At the B3LYP-D4/C-PCM level, the second transition state in the aqueous cleavage of the Si-O bond of Si(OH)3-OB(OH)2 (a cluster model of borosilicate glass) by water (helped by NH3) (3 further explicit waters, etchant at 1 mol/L, associative path; at this point: Si-O breaks) shows an interatomic distance r(Si-O) for the bond to the departing group of 2.280 angstrom and an imaginary-mode frequency νi (magnitude) of 169 1/cm.

According to HSE06-D3(BJ)//r2SCAN+rVV10, the reaction O-SiMe2Cl* + H2O → O-SiMe2(OH)* + HCl (co-reactant's ligand exchange; following O-H* + SiMe2Cl2 → O-SiMe2Cl* + HCl; the grafted Si is bonded to one O of the surface) on OH-terminated amorphous SiO2 (4.1 OH nm⁻²) (1.45 nm² surface cell) (remark: r2SCAN+rVV10 missed its lab check on barriers; one patch of a glass that a learned potential made) has an energy barrier relative to the adsorbed reactants of 1.00 eV, an E(TS) − E(separated reactants) of 0.51 eV and an activation barrier for the reverse reaction, starting from the adsorbed products of 0.92 eV.